Relaxed structures from a DFT study of these cases:
- an As vacancy with added F near the interface of pseudomorphic In0.5Ga0.5As on InP(001)
- an As vacancy near the interface of pseudomorphic In0.5Ga0.5As on InP(001)

They can include metastable forms and reference structures, such as a clean host or a free molecule. Learned potentials proposed many of the starting structures, and made any amorphous part.

A periodic cell (As55FGa24In72P40, charge +2), relaxed in HSE06:
192
Lattice="11.8138 0 0 0 11.8138 0 0 0 35.5036" pbc="T T T"
As 4.376 1.564 0.753
As 10.284 1.563 0.754
As 1.531 4.339 0.754
As 7.438 4.34 0.755
As 4.377 7.47 0.754
As 10.284 7.47 0.753
As 1.531 10.246 0.755
As 7.438 10.246 0.754
In 0.002 0 2.192
In 5.909 0 2.191
Ga 2.955 2.953 2.225
Ga 8.862 2.953 2.225
In 0.002 5.907 2.191
In 5.909 5.907 2.193
Ga 2.956 8.86 2.225
Ga 8.863 8.86 2.225
As 1.599 1.461 3.676
As 7.506 1.46 3.675
As 4.311 4.448 3.675
As 10.218 4.448 3.675
As 1.599 7.367 3.675
As 7.507 7.368 3.676
As 4.312 10.356 3.675
As 10.217 10.355 3.675
Ga 2.957 0.003 5.148
Ga 8.863 0.002 5.147
In 0.003 2.957 5.12
In 5.91 2.956 5.119
Ga 2.956 5.909 5.147
Ga 8.864 5.91 5.148
In 0.003 8.863 5.119
In 5.912 8.865 5.12
As 4.326 1.483 6.607
As 10.23 1.482 6.605
As 1.587 4.432 6.608
As 7.494 4.431 6.605
As 4.326 7.391 6.604
As 10.234 7.39 6.607
As 1.588 10.337 6.605
As 7.495 10.34 6.61
In 0.004 0.005 8.065
In 5.911 0.009 8.073
Ga 2.958 2.959 8.056
Ga 8.864 2.959 8.055
In 0.005 5.913 8.071
In 5.911 5.913 8.065
Ga 2.958 8.865 8.054
Ga 8.867 8.866 8.057
As 1.593 1.487 9.536
As 7.502 1.494 9.544
As 4.318 4.436 9.537
As 10.227 4.428 9.538
As 1.601 7.394 9.541
As 7.504 7.393 9.536
As 4.316 10.34 9.539
As 10.231 10.338 9.54
Ga 2.952 0.008 10.982
Ga 8.871 0.013 10.98
In 0.009 2.963 10.998
In 5.912 2.974 11
Ga 2.959 5.911 10.991
Ga 8.866 5.912 10.979
In 0.014 8.868 10.998
In 5.91 8.864 10.99
As 4.309 1.489 12.459
As 10.238 1.476 12.473
As 1.589 4.449 12.479
As 7.498 4.463 12.482
As 4.332 7.38 12.477
As 10.249 7.364 12.462
As 1.592 10.359 12.483
As 7.499 10.356 12.457
In 5.913 0.033 13.901
Ga 2.953 2.967 13.913
Ga 8.876 2.971 13.894
Ga 2.956 8.856 13.901
Ga 8.891 8.872 13.855
In 0.009 0.018 13.957
In 0.011 5.91 13.965
In 5.908 5.92 13.967
As 1.6 1.513 15.426
As 7.486 1.525 15.374
As 4.316 4.414 15.422
As 10.223 4.407 15.419
As 1.607 7.419 15.419
As 7.569 7.427 15.404
As 10.225 10.291 15.387
As 4.313 10.371 15.383
Ga 8.796 11.767 16.727
Ga 2.972 5.927 16.847
In 5.892 8.851 16.754
Ga 2.932 11.808 16.849
In 11.765 2.906 16.914
In 5.937 2.981 16.891
Ga 8.856 5.882 16.855
In 0.027 8.891 16.895
F 7.516 10.606 17.586
As 10.186 1.293 18.326
As 4.389 1.387 18.307
As 1.531 4.507 18.323
As 10.299 7.291 18.314
As 7.452 4.524 18.357
As 4.423 7.345 18.353
As 1.545 10.436 18.355
In 11.807 0.007 19.929
In 8.873 2.944 19.887
In 2.94 2.959 19.91
In 5.899 5.883 19.948
In 2.934 8.849 19.904
In 0.024 5.877 19.962
In 5.654 0.214 20.208
In 9.106 8.57 20.201
P 1.462 1.486 21.395
P 7.414 1.493 21.427
P 4.433 4.4 21.404
P 10.341 4.391 21.399
P 1.473 7.393 21.408
P 4.412 10.262 21.45
P 10.357 10.342 21.437
P 7.331 7.359 21.463
In 2.915 0.002 22.909
In 0.003 2.945 22.915
In 5.894 2.959 22.936
In 2.951 5.893 22.886
In 8.873 5.852 22.919
In 0.022 8.837 22.945
In 8.849 11.793 22.942
In 5.911 8.858 22.989
P 4.418 1.459 24.361
P 10.338 1.466 24.366
P 1.48 4.426 24.36
P 7.383 4.413 24.384
P 4.415 7.357 24.375
P 10.331 7.361 24.364
P 1.476 10.332 24.383
P 7.388 10.335 24.405
In 5.892 0.001 25.875
In 2.948 2.947 25.856
In 8.865 2.934 25.871
In 0.003 5.892 25.858
In 5.902 5.895 25.87
In 2.954 8.845 25.871
In 8.87 8.837 25.875
In 11.807 11.809 25.87
P 1.476 1.47 27.315
P 7.379 1.467 27.322
P 4.427 4.417 27.317
P 10.339 4.422 27.315
P 1.471 7.371 27.317
P 7.381 7.369 27.32
P 4.426 10.328 27.32
P 10.339 10.326 27.321
In 0 2.946 28.803
In 5.905 2.947 28.807
In 2.952 5.897 28.804
In 8.861 5.895 28.807
In 0.002 8.851 28.807
In 5.907 8.852 28.804
In 2.949 11.807 28.807
In 8.858 11.803 28.807
P 4.423 1.476 30.261
P 10.331 1.477 30.259
P 1.48 4.415 30.261
P 7.388 4.415 30.262
P 4.423 7.383 30.259
P 10.331 7.383 30.261
P 1.481 10.323 30.262
P 7.387 10.321 30.262
In 0 5.901 31.724
In 5.907 5.902 31.723
In -0.001 11.808 31.723
In 5.906 11.808 31.724
In 2.953 2.948 31.762
In 8.861 2.946 31.761
In 2.954 8.854 31.761
In 8.861 8.853 31.762
P 1.47 1.45 33.206
P 7.378 1.45 33.206
P 4.436 4.447 33.205
P 10.342 4.446 33.205
P 1.471 7.357 33.206
P 7.377 7.357 33.206
P 4.435 10.353 33.206
P 10.342 10.354 33.206
In 0.001 2.95 34.659
In 5.908 2.951 34.658
In 2.955 5.904 34.708
In 8.861 5.903 34.708
In 0.002 8.857 34.658
In 5.908 8.857 34.659
In 2.954 11.81 34.708
In 8.861 11.81 34.708

A periodic cell (As55FGa24In72P40, charge +1, net moment 1 μB), relaxed in HSE06:
192
Lattice="11.8138 0 0 0 11.8138 0 0 0 35.5036" pbc="T T T"
As 4.375 1.565 0.752
As 10.282 1.565 0.753
As 1.53 4.341 0.753
As 7.436 4.341 0.753
As 4.375 7.471 0.754
As 10.282 7.471 0.752
As 1.529 10.248 0.753
As 7.436 10.248 0.753
In 0.002 0.003 2.193
In 5.908 0.003 2.191
Ga 2.955 2.955 2.225
Ga 8.862 2.956 2.226
In 0.002 5.909 2.192
In 5.909 5.91 2.194
Ga 2.955 8.863 2.226
Ga 8.862 8.863 2.225
As 1.599 1.464 3.679
As 7.505 1.464 3.676
As 4.311 4.45 3.677
As 10.218 4.452 3.678
As 1.599 7.37 3.677
As 7.507 7.372 3.679
As 4.312 10.358 3.677
As 10.218 10.358 3.677
In 0.004 2.961 5.127
In 5.911 2.96 5.126
In 0.004 8.867 5.125
In 5.913 8.87 5.127
Ga 2.958 0.006 5.154
Ga 8.864 0.007 5.152
Ga 2.957 5.913 5.152
Ga 8.865 5.914 5.154
As 4.328 1.486 6.613
As 10.232 1.487 6.61
As 1.589 4.437 6.613
As 7.495 4.436 6.611
As 4.327 7.395 6.609
As 10.234 7.395 6.614
As 1.589 10.342 6.611
As 7.497 10.347 6.614
In 0.006 0.011 8.077
In 5.916 0.014 8.086
Ga 2.961 2.964 8.067
Ga 8.866 2.965 8.065
In 0.008 5.92 8.083
In 5.912 5.919 8.077
Ga 2.96 8.87 8.065
Ga 8.868 8.875 8.068
As 1.596 1.494 9.543
As 4.321 4.441 9.547
As 10.229 4.435 9.544
As 7.503 7.404 9.543
As 4.321 10.342 9.546
As 7.505 1.503 9.554
As 1.603 7.401 9.55
As 10.234 10.345 9.551
Ga 2.959 0.014 10.993
Ga 8.876 0.022 10.999
In 0.013 2.971 11.012
In 5.915 2.982 11.02
Ga 2.962 5.918 11.008
Ga 8.869 5.925 10.989
In 0.018 8.877 11.018
In 5.909 8.868 11.014
As 4.313 1.494 12.47
As 10.246 1.488 12.485
As 1.593 4.457 12.491
As 7.498 4.485 12.486
As 4.331 7.381 12.497
As 10.25 7.371 12.472
As 1.607 10.364 12.491
As 7.501 10.365 12.467
In 5.913 0.035 13.926
Ga 2.959 2.974 13.933
Ga 8.884 3.003 13.9
Ga 2.961 8.863 13.934
Ga 8.889 8.878 13.875
In 0.033 0.031 13.969
In 0.015 5.92 13.986
In 5.91 5.928 14.002
As 1.615 1.521 15.445
As 7.487 1.564 15.355
As 4.319 4.41 15.445
As 10.226 4.426 15.436
As 1.599 7.428 15.444
As 7.563 7.442 15.421
As 10.252 10.298 15.375
As 4.325 10.365 15.407
Ga 8.836 0.004 16.67
In 5.931 8.892 16.823
Ga 2.964 0.009 16.879
In 11.78 2.927 16.93
In 5.923 2.956 16.932
Ga 2.965 5.925 16.868
Ga 8.874 5.92 16.885
In 11.809 8.876 16.94
F 7.506 10.651 17.431
As 10.195 1.306 18.315
As 4.462 1.305 18.369
As 1.531 4.516 18.357
As 7.45 4.532 18.357
As 4.422 7.345 18.358
As 10.204 7.375 18.386
As 1.545 10.437 18.357
In 2.973 2.912 19.903
In 8.855 2.933 19.892
In 2.937 8.851 19.918
In 11.787 11.804 19.938
In 5.899 5.892 19.965
In 11.78 5.921 19.955
In 8.746 8.881 20.023
In 5.931 11.709 20.052
P 1.455 1.48 21.387
P 7.4 1.462 21.402
P 4.426 4.389 21.399
P 10.333 4.387 21.392
P 1.46 7.389 21.403
P 10.32 10.325 21.411
P 7.33 7.357 21.47
P 4.409 10.26 21.455
In 5.891 2.926 22.898
In 11.812 2.942 22.9
In 2.941 5.885 22.872
In 8.865 5.861 22.893
In 11.799 8.837 22.905
In 2.921 11.81 22.883
In 8.865 11.806 22.91
In 5.884 8.827 22.97
P 4.413 1.452 24.354
P 10.338 1.468 24.368
P 1.472 4.421 24.356
P 7.375 4.4 24.36
P 4.396 7.341 24.384
P 10.322 7.358 24.357
P 1.461 10.325 24.358
P 7.381 10.331 24.372
In 2.945 2.941 25.84
In 5.899 5.878 25.848
In 11.808 5.892 25.843
In 8.854 8.842 25.847
In 5.895 11.802 25.847
In 11.807 11.801 25.85
In 8.854 2.936 25.852
In 2.933 8.845 25.85
P 1.471 1.464 27.308
P 7.373 1.461 27.311
P 4.421 4.41 27.313
P 10.331 4.419 27.308
P 1.462 7.368 27.314
P 7.374 7.364 27.305
P 4.419 10.324 27.306
P 10.33 10.323 27.309
In 5.901 2.94 28.793
In 11.809 2.943 28.787
In 2.947 5.895 28.79
In 8.855 5.896 28.791
In 5.9 8.847 28.783
In 11.805 8.85 28.793
In 2.948 11.803 28.791
In 8.853 11.8 28.79
P 4.419 1.472 30.257
P 10.326 1.474 30.252
P 1.475 4.413 30.255
P 7.383 4.413 30.255
P 4.419 7.381 30.253
P 10.324 7.381 30.257
P 1.476 10.32 30.255
P 7.38 10.317 30.253
In 8.857 2.946 31.75
In 5.903 5.9 31.712
In 11.81 5.9 31.714
In 2.95 8.853 31.75
In 5.904 11.805 31.714
In 11.81 11.807 31.713
In 2.95 2.946 31.751
In 8.855 8.853 31.752
P 1.467 1.45 33.202
P 7.375 1.449 33.201
P 4.432 4.446 33.201
P 10.339 4.446 33.202
P 1.468 7.357 33.202
P 7.373 7.356 33.203
P 4.432 10.352 33.202
P 10.338 10.353 33.201
In -0.001 2.951 34.654
In 5.906 2.951 34.653
In 2.953 5.905 34.703
In 8.859 5.904 34.702
In -0.001 8.858 34.653
In 5.905 8.857 34.655
In 2.952 11.811 34.702
In 8.86 11.812 34.703

A periodic cell (As55FGa24In72P40), relaxed in HSE06:
192
Lattice="11.8138 0 0 0 11.8138 0 0 0 35.5036" pbc="T T T"
As 4.377 1.569 0.756
As 10.285 1.57 0.759
As 1.532 4.346 0.758
As 7.439 4.346 0.758
As 4.377 7.475 0.759
As 10.284 7.476 0.757
As 1.532 10.253 0.758
As 7.439 10.253 0.757
In 0.007 0.009 2.2
In 5.912 0.009 2.198
Ga 2.959 2.961 2.232
Ga 8.866 2.963 2.232
In 0.005 5.916 2.199
In 5.913 5.916 2.201
Ga 2.958 8.869 2.233
Ga 8.866 8.869 2.231
As 1.604 1.471 3.687
As 7.509 1.472 3.684
As 4.315 4.456 3.685
As 10.222 4.458 3.686
As 1.602 7.378 3.685
As 7.511 7.379 3.687
As 4.316 10.365 3.685
As 10.222 10.364 3.684
In 0.01 2.969 5.139
In 5.916 2.967 5.139
In 0.009 8.875 5.139
In 5.918 8.878 5.139
Ga 2.964 0.014 5.166
Ga 8.87 0.016 5.161
Ga 2.962 5.921 5.163
Ga 8.87 5.923 5.166
As 4.335 1.493 6.626
As 10.237 1.494 6.62
As 1.595 4.446 6.623
As 7.5 4.446 6.622
As 4.332 7.402 6.619
As 10.239 7.404 6.626
As 1.594 10.351 6.623
As 7.503 10.357 6.622
In 0.013 0.021 8.095
In 5.926 0.022 8.105
Ga 2.968 2.974 8.083
Ga 8.874 2.974 8.082
In 0.016 5.93 8.099
In 5.918 5.928 8.095
Ga 2.967 8.879 8.082
Ga 8.873 8.888 8.084
As 1.604 1.506 9.556
As 7.514 1.513 9.569
As 4.327 4.45 9.561
As 10.237 4.445 9.557
As 1.61 7.41 9.565
As 7.507 7.42 9.555
As 4.332 10.348 9.559
As 10.24 10.356 9.565
Ga 2.973 0.025 11.009
Ga 8.888 0.037 11.025
In 0.023 2.984 11.035
In 5.922 2.99 11.042
Ga 2.968 5.928 11.032
Ga 8.877 5.942 11.002
In 0.023 8.887 11.038
In 5.912 8.874 11.046
As 4.319 1.503 12.488
As 10.26 1.505 12.509
As 1.601 4.469 12.513
As 7.503 4.506 12.49
As 4.333 7.384 12.525
As 10.259 7.378 12.486
As 1.62 10.373 12.496
As 7.508 10.377 12.482
Ga 8.897 3.043 13.915
Ga 8.898 8.889 13.894
In 5.923 0.045 13.954
In 0.069 0.05 13.988
Ga 2.968 2.985 13.966
In 0.024 5.933 14.018
In 5.914 5.924 14.036
Ga 2.956 8.871 13.965
As 7.492 1.61 15.343
As 7.57 7.444 15.428
As 10.291 10.304 15.363
As 4.32 10.377 15.416
As 1.638 1.532 15.482
As 4.33 4.404 15.485
As 10.232 4.452 15.47
As 1.593 7.442 15.482
Ga 8.871 0.041 16.604
In 5.924 8.889 16.817
Ga 3.008 0.032 16.935
Ga 2.962 5.926 16.902
Ga 8.889 5.961 16.938
In 5.91 2.919 16.994
In 11.788 2.94 16.961
In 11.778 8.868 17
F 7.489 10.663 17.192
As 10.19 1.305 18.316
As 1.533 4.521 18.397
As 7.451 4.534 18.369
As 4.426 7.352 18.376
As 1.55 10.442 18.37
As 4.575 1.19 18.46
As 10.089 7.489 18.473
In 3.024 2.86 19.897
In 8.832 2.913 19.916
In 11.727 5.974 19.945
In 5.921 5.911 19.992
In 2.957 8.876 19.95
In 8.432 9.184 19.957
In 6.255 11.368 19.958
In 11.768 11.785 19.957
P 7.368 1.423 21.384
P 1.456 1.477 21.382
P 4.43 4.388 21.395
P 10.328 4.391 21.386
P 1.455 7.394 21.4
P 10.286 10.303 21.401
P 7.357 7.388 21.469
P 4.439 10.295 21.45
In 8.88 0.015 22.894
In 0.001 2.949 22.884
In 5.899 2.904 22.871
In 2.935 5.882 22.857
In 8.856 5.876 22.875
In 11.779 8.848 22.884
In 2.937 11.803 22.862
In 5.859 8.81 22.957
P 7.373 4.396 24.347
P 1.458 10.327 24.347
P 4.411 1.454 24.354
P 10.346 1.479 24.374
P 1.471 4.421 24.357
P 4.384 7.331 24.393
P 10.322 7.358 24.358
P 7.379 10.331 24.354
In 2.947 2.94 25.831
In 8.852 2.943 25.84
In 5.9 5.869 25.834
In 11.805 5.896 25.834
In 2.924 8.848 25.837
In 8.847 8.85 25.828
In 5.9 11.796 25.828
In 11.811 11.801 25.837
P 1.472 1.465 27.309
P 7.372 1.462 27.307
P 4.421 4.41 27.315
P 10.33 4.422 27.31
P 1.459 7.37 27.316
P 7.372 7.364 27.299
P 4.418 10.324 27.301
P 10.329 10.324 27.305
In 5.902 2.938 28.785
In 11.808 2.944 28.779
In 2.947 5.897 28.783
In 8.853 5.901 28.782
In 5.899 8.848 28.771
In 11.801 8.853 28.785
In 2.95 11.804 28.782
In 8.853 11.802 28.78
P 4.42 1.473 30.26
P 10.325 1.475 30.253
P 1.475 4.415 30.256
P 7.383 4.415 30.255
P 4.42 7.383 30.253
P 10.323 7.384 30.259
P 1.475 10.323 30.255
P 7.38 10.318 30.251
In 2.951 2.949 31.747
In 8.858 2.949 31.745
In 5.904 5.903 31.709
In 11.811 5.903 31.71
In 2.951 8.856 31.745
In 8.854 8.857 31.748
In 5.906 11.806 31.711
In 11.811 11.81 31.709
P 1.468 1.453 33.205
P 7.376 1.452 33.204
P 4.433 4.449 33.204
P 10.34 4.449 33.204
P 1.469 7.36 33.204
P 7.374 7.359 33.206
P 4.433 10.354 33.205
P 10.339 10.357 33.204
In 2.955 0.001 34.703
In 8.863 0.003 34.704
In 0.001 2.955 34.656
In 5.909 2.955 34.654
In 2.955 5.909 34.703
In 8.861 5.909 34.703
In 0.001 8.863 34.654
In 5.907 8.861 34.657

A periodic cell (As55FGa24In72P40, charge +1, net moment 1 μB), relaxed in HSE06:
192
Lattice="11.8138 0 0 0 11.8138 0 0 0 35.5036" pbc="T T T"
As 4.373 1.564 0.744
As 10.28 1.565 0.745
As 1.528 4.34 0.745
As 7.434 4.341 0.745
As 4.373 7.471 0.745
As 10.28 7.471 0.745
As 1.527 10.247 0.745
As 7.435 10.247 0.744
In 5.904 0 2.183
In 11.812 0 2.184
Ga 2.951 2.954 2.217
Ga 8.858 2.954 2.217
In 5.904 5.907 2.185
In 11.811 5.907 2.184
Ga 2.95 8.86 2.217
Ga 8.857 8.861 2.217
As 1.595 1.461 3.669
As 7.501 1.462 3.667
As 4.306 4.448 3.669
As 10.213 4.449 3.669
As 1.594 7.368 3.668
As 7.501 7.369 3.669
As 4.306 10.355 3.668
As 10.212 10.356 3.668
Ga 2.951 0.002 5.144
Ga 8.857 0.004 5.143
In 5.904 2.954 5.117
In 11.811 2.956 5.117
Ga 2.95 5.909 5.144
Ga 8.857 5.91 5.144
In 5.902 8.862 5.117
In 11.81 8.862 5.116
As 4.32 1.481 6.603
As 10.225 1.483 6.603
As 1.58 4.432 6.603
As 7.487 4.431 6.602
As 4.317 7.388 6.603
As 10.225 7.39 6.603
As 1.58 10.337 6.601
As 7.485 10.341 6.601
In 5.904 0.005 8.075
In 11.811 0.004 8.069
Ga 2.951 2.958 8.056
Ga 8.857 2.959 8.057
In 5.901 5.908 8.07
In 11.811 5.913 8.072
Ga 2.946 8.863 8.057
Ga 8.854 8.867 8.053
As 1.589 1.488 9.534
As 7.493 1.493 9.54
As 4.31 4.429 9.54
As 10.217 4.431 9.538
As 1.587 7.394 9.542
As 7.491 7.397 9.531
As 4.308 10.335 9.537
As 10.216 10.338 9.534
Ga 2.949 0.008 10.988
Ga 8.86 0.011 10.984
In 0.004 2.965 11.001
In 5.903 2.964 11.011
Ga 2.949 5.91 10.995
Ga 8.856 5.922 10.983
In 5.891 8.855 11.003
In 11.805 8.868 11.002
As 4.316 1.471 12.474
As 10.23 1.476 12.469
As 1.582 4.449 12.481
As 7.474 4.483 12.471
As 4.311 7.37 12.484
As 10.226 7.374 12.473
As 1.587 10.348 12.469
As 7.484 10.355 12.455
In 0.028 0.023 13.943
Ga 2.953 2.959 13.915
Ga 8.874 3.011 13.865
Ga 8.82 8.846 13.881
Ga 2.949 8.857 13.923
In 5.878 11.782 13.943
In 0 5.917 13.968
In 5.893 5.933 14.001
As 7.465 1.558 15.338
As 1.606 1.511 15.428
As 4.306 4.394 15.429
As 10.212 4.42 15.417
As 1.586 7.413 15.428
As 7.488 7.458 15.442
As 4.321 10.288 15.426
As 10.234 10.274 15.38
Ga 9.146 0.287 16.52
Ga 8.844 5.934 16.835
Ga 2.973 11.798 16.83
In 0.011 2.979 16.906
In 5.917 2.971 16.938
Ga 2.95 5.905 16.86
In 0.018 8.873 16.946
In 5.987 8.98 17.029
As 4.455 1.295 18.336
As 7.447 4.55 18.344
As 4.383 7.3 18.325
As 1.569 10.431 18.348
As 10.277 1.385 18.359
As 1.538 4.517 18.367
As 10.207 7.359 18.351
F 7.473 10.385 19.378
In 2.985 2.901 19.89
In 8.832 2.971 19.902
In 5.867 5.895 19.945
In 11.777 5.923 19.944
In 2.948 8.815 19.901
In 0.02 11.782 19.946
In 8.835 8.823 20.068
In 5.902 11.747 20.066
P 1.47 1.482 21.391
P 7.396 1.479 21.403
P 4.427 4.381 21.397
P 10.335 4.398 21.395
P 1.454 7.387 21.401
P 7.324 7.354 21.45
P 4.406 10.255 21.436
P 10.349 10.33 21.423
In 8.866 0 22.9
In 0.002 2.945 22.895
In 5.899 2.935 22.901
In 2.94 5.882 22.861
In 8.855 5.872 22.889
In 0.002 8.842 22.914
In 2.936 11.799 22.878
In 5.888 8.834 22.956
P 4.419 1.453 24.349
P 10.34 1.47 24.361
P 1.475 4.422 24.353
P 7.378 4.408 24.36
P 4.401 7.344 24.369
P 10.324 7.362 24.352
P 1.473 10.329 24.362
P 7.386 10.334 24.361
In 2.95 2.941 25.834
In 8.858 2.941 25.846
In 5.899 5.885 25.843
In 11.809 5.895 25.836
In 2.944 8.844 25.846
In 8.857 8.847 25.841
In 5.9 11.804 25.841
In 11.811 11.804 25.845
P 1.474 1.467 27.303
P 7.377 1.464 27.305
P 4.424 4.413 27.305
P 10.334 4.423 27.304
P 1.465 7.37 27.306
P 7.376 7.37 27.3
P 4.426 10.325 27.302
P 10.333 10.327 27.303
In 5.904 2.943 28.785
In 11.811 2.945 28.781
In 2.949 5.896 28.783
In 8.857 5.899 28.784
In 5.903 8.85 28.78
In 11.808 8.852 28.784
In 2.951 11.805 28.784
In 8.856 11.803 28.785
P 4.422 1.475 30.25
P 10.328 1.477 30.246
P 1.477 4.415 30.249
P 7.385 4.416 30.248
P 4.421 7.383 30.246
P 10.326 7.384 30.249
P 1.478 10.323 30.248
P 7.384 10.321 30.248
In 2.951 2.948 31.744
In 8.858 2.948 31.743
In 5.904 5.902 31.706
In 11.811 5.902 31.706
In 2.951 8.855 31.743
In 8.857 8.855 31.745
In 5.905 11.807 31.707
In 11.811 11.809 31.706
P 1.468 1.451 33.194
P 7.375 1.451 33.194
P 4.433 4.448 33.194
P 10.339 4.448 33.194
P 1.468 7.358 33.194
P 7.374 7.358 33.195
P 4.432 10.354 33.195
P 10.339 10.355 33.194
In 5.905 2.951 34.645
In 11.812 2.951 34.646
In 5.904 8.857 34.647
In 11.812 8.858 34.646
In 2.951 5.904 34.694
In 8.858 5.904 34.694
In 2.951 11.811 34.695
In 8.858 11.812 34.695

A periodic cell (As56FGa24In72P40, net moment 1 μB), relaxed in r2SCAN:
193
Lattice="11.8138 0 0 0 11.8138 0 0 0 35.5036" pbc="T T T"
As 4.372 1.569 0.749
As 10.279 1.568 0.75
As 1.531 4.334 0.75
As 7.437 4.333 0.75
As 10.28 7.475 0.748
As 1.53 10.241 0.75
As 7.438 10.241 0.749
As 4.372 7.475 0.75
In 0 -0.001 2.188
Ga 8.857 2.95 2.224
Ga 2.951 2.95 2.224
In 0 5.906 2.187
In 5.905 5.904 2.188
Ga 2.95 8.856 2.224
Ga 8.859 8.857 2.222
In 5.906 11.812 2.186
As 1.601 1.457 3.669
As 7.506 1.456 3.668
As 4.302 4.445 3.667
As 10.21 4.447 3.663
As 1.601 7.361 3.67
As 7.508 7.363 3.666
As 4.301 10.354 3.663
As 10.211 10.351 3.663
In -0.001 2.957 5.119
In 5.902 2.951 5.121
Ga 8.86 5.903 5.146
In 5.899 8.856 5.114
In 11.811 8.858 5.12
Ga 2.953 11.81 5.149
Ga 8.861 11.807 5.144
Ga 2.953 5.9 5.154
As 4.315 1.475 6.598
As 10.226 1.475 6.585
As 1.585 4.427 6.604
As 7.492 4.428 6.592
As 4.319 7.38 6.596
As 10.228 7.375 6.593
As 1.591 10.329 6.593
As 7.488 10.33 6.584
Ga 8.854 2.942 8.048
Ga 8.858 8.855 8.044
In 5.92 0.006 8.073
Ga 2.947 2.946 8.069
In 0.016 5.925 8.094
In 5.908 5.906 8.079
Ga 2.944 8.843 8.067
In 0 11.81 8.066
As 1.597 1.468 9.538
As 7.515 1.481 9.526
As 4.308 4.422 9.53
As 10.223 4.407 9.503
As 7.511 7.381 9.532
As 4.319 10.325 9.506
As 10.209 10.325 9.486
As 1.581 7.419 9.56
In 5.91 2.945 11.001
In 11.813 2.956 11.012
Ga 2.948 5.914 10.993
Ga 8.853 5.851 10.984
In 5.888 8.843 11.001
Ga 2.986 11.803 10.998
Ga 8.878 11.79 11.018
In 11.752 8.912 11.085
As 10.236 7.259 12.434
As 7.428 10.372 12.439
As 4.327 1.471 12.465
As 10.217 1.497 12.469
As 1.603 4.433 12.464
As 7.474 4.431 12.47
As 4.333 7.344 12.475
As 1.663 10.342 12.462
F 10.402 10.216 12.591
Ga 9.06 9.036 13.742
Ga 2.953 2.942 13.923
Ga 8.861 2.964 13.916
Ga 2.989 8.859 13.912
In 11.742 11.717 13.916
In 5.889 0.002 13.984
In 0.005 5.869 13.977
In 5.951 5.936 14.008
As 7.603 7.482 15.327
As 1.58 1.466 15.356
As 7.514 1.5 15.408
As 4.314 4.406 15.392
As 10.208 4.39 15.424
As 1.599 7.416 15.391
As 4.319 10.292 15.428
As 10.211 10.326 15.529
Ga 2.945 0.007 16.827
Ga 2.955 5.908 16.832
Ga 8.835 5.936 16.814
Ga 8.845 0.013 16.903
In 0.018 2.923 16.888
In 5.908 2.954 16.903
In 0.014 8.842 16.948
In 5.96 8.82 16.877
As 4.365 1.376 18.32
As 10.28 1.395 18.35
As 1.539 4.522 18.312
As 7.45 4.535 18.317
As 4.377 7.287 18.311
As 10.269 7.264 18.337
As 1.556 10.438 18.336
As 7.426 10.427 18.349
In 2.954 2.953 19.881
In 8.859 2.969 19.895
In 0.003 5.892 19.939
In 5.905 5.904 19.931
In 2.969 8.857 19.887
In 8.865 8.857 19.891
In 0.003 11.809 19.944
In 5.892 11.812 19.948
P 1.474 1.5 21.389
P 7.376 1.5 21.385
P 4.437 4.405 21.385
P 10.345 4.408 21.401
P 1.476 7.401 21.38
P 7.376 7.402 21.387
P 4.434 10.311 21.402
P 10.346 10.31 21.392
In 8.859 -0.001 22.846
In 2.955 5.904 22.847
In 2.95 -0.001 22.854
In 0.002 2.948 22.893
In 5.907 2.952 22.889
In 8.859 5.909 22.854
In 0.005 8.853 22.886
In 5.911 8.855 22.893
P 4.425 1.468 24.343
P 10.331 1.465 24.343
P 1.484 4.436 24.342
P 7.389 4.436 24.343
P 4.425 7.372 24.343
P 10.334 7.375 24.343
P 1.481 10.34 24.344
P 7.392 10.343 24.343
In 2.954 2.951 25.82
In 8.861 2.951 25.819
In 0.001 5.904 25.82
In 5.907 5.904 25.822
In 2.954 8.857 25.82
In 8.863 8.859 25.821
In 5.908 11.811 25.82
In 11.812 11.809 25.821
P 1.475 1.474 27.292
P 7.382 1.474 27.293
P 4.431 4.428 27.295
P 10.338 4.428 27.292
P 1.475 7.381 27.294
P 7.383 7.382 27.292
P 4.432 10.335 27.292
P 10.338 10.335 27.296
In 0 2.951 28.769
In 5.907 2.951 28.77
In 2.953 5.905 28.772
In 8.86 5.905 28.77
In 0 8.857 28.77
In 5.907 8.858 28.769
In 2.953 11.811 28.77
In 8.859 11.812 28.771
P 4.423 1.483 30.243
P 10.33 1.484 30.243
P 1.481 4.42 30.243
P 7.389 4.42 30.243
P 4.424 7.39 30.243
P 10.33 7.39 30.243
P 1.482 10.327 30.243
P 7.388 10.327 30.243
In 2.952 2.951 31.741
In 8.859 2.952 31.741
In 5.906 5.905 31.699
In 11.812 5.905 31.699
In 2.953 8.859 31.741
In 8.859 8.858 31.74
In -0.001 11.812 31.698
In 5.905 11.812 31.699
P 1.469 1.451 33.195
P 7.376 1.452 33.195
P 4.434 4.453 33.194
P 10.341 4.452 33.195
P 1.469 7.358 33.195
P 7.376 7.358 33.195
P 4.435 10.359 33.195
P 10.341 10.36 33.194
In 5.904 2.952 34.647
In 11.811 2.952 34.648
In 5.904 8.859 34.648
In 11.811 8.86 34.646
In 2.951 5.905 34.701
In 8.858 5.905 34.701
In 2.951 11.812 34.701
In 8.858 11.812 34.7
